Calculated properties

Formula, Symmetry, Case, Functional, Mean atomic volume [Å3/atom]
Be2 In1 N5 Si2, P63mc, -, r2SCAN meta-GGA, 9.6
Bi2 Se5 Si1, Cmc21, -, r2SCAN+rVV10, 30.0
Bi1 Mo3, Pm-3n, -, r2SCAN+rVV10, 17.1
Al2 Hf2 Nb1 Ti1, P-4m2, -, r2SCAN meta-GGA, 18.8
Nb2 O1 Te2, P21/m, -, r2SCAN+rVV10, 21.7
Bi2 Sb1 Se5, P2/m, -, r2SCAN+rVV10, 29.2
Ac2 Cu2 O5, Pbam, -, r2SCAN+U, 13.3
Ge1 Nb1 O6 Sc1, Pnc2, -, r2SCAN meta-GGA, 10.8
Tb2Ti2O7 (terbium titanate), C2/m, -, B3LYP, 15.2
Cu2 Ge1 O4, C2/m, -, r2SCAN+U, 10.7
La1 Mo2 O7 Th1, Imma, -, r2SCAN+U, 13.7
MgRu2Te5, P21/c, no spin, r2SCAN meta-GGA, 24.8